First-principles data

With r²SCAN, we obtain for V2NiPt5 (Pbam) a closest Ni–Pt contact distance of 2.64 Å and a closest V–Pt contact distance of 2.64 Å.
With r²SCAN, we obtain for JBW-type SiO2 a closest Si–O contact distance of 1.60 Å.
With r²SCAN, we obtain for GdYW2Si2C (Cm, monoclinic) a closest W–C contact distance of 2.01 Å, a minimum Si–Si interatomic distance of 2.48 Å, a closest Y–C contact distance of 2.61 Å and a closest Gd–C contact distance of 2.63 Å.
With r2SCAN+rVV10, we obtain for HgIn2Te2Se2 (P1) a closest In–Se contact distance of 2.60 Å, a closest Hg–Se contact distance of 2.69 Å and a closest In–Te contact distance of 2.79 Å.
With r2SCAN+U, we obtain for MnFeTi2O6 (P1, triclinic) a closest Ti–O contact distance of 1.86 Å, a closest Fe–O contact distance of 2.02 Å and a closest Mn–O contact distance of 2.09 Å.
Calculations on AgRuCl4 (P-1, triclinic) with r2SCAN+rVV10 yield a closest Ru–Cl contact distance of 2.35 Å and a closest Ag–Cl contact distance of 2.56 Å.
Calculations on CuAu (I41/amd, tetragonal) with r²SCAN yield a closest Cu–Au contact distance of 2.69 Å.
Calculations on Cs2CrBr2Cl2 (Cmce, orthorhombic) with r2SCAN+U+rVV10 yield a closest Cr–Cl contact distance of 2.40 Å, a closest Cr–Br contact distance of 2.59 Å and a closest Cs–Cl contact distance of 3.51 Å.
With r²SCAN, we obtain for Ca2Zn(BO3)2 (C2/m, monoclinic) a closest B–O contact distance of 1.36 Å, a closest Zn–O contact distance of 2.06 Å and a closest Ca–O contact distance of 2.44 Å.
Calculations on ZrV2Fe9 (R-3m, rhombohedral) with r²SCAN yield a minimum Fe–Fe interatomic distance of 2.35 Å, a closest V–Fe contact distance of 2.77 Å and a closest Zr–Fe contact distance of 2.81 Å.
With r²SCAN, we obtain for MgAu3 (P63/mmc, hexagonal) a minimum Au–Au interatomic distance of 2.87 Å and a closest Mg–Au contact distance of 2.90 Å.
Calculations on BaCu5P3 (Cmcm, orthorhombic) with r²SCAN yield a closest Cu–P contact distance of 2.32 Å, a minimum Cu–Cu interatomic distance of 2.44 Å and a closest Ba–P contact distance of 3.22 Å.